First-principles data

orthorhombic strontium calcium ruthenium oxide (SrCaRu2O6) in Imm2, under uniaxial strain of +1.5% in the [100] direction by DFT (PBEsol) → magnetization M 0.4 μB/atom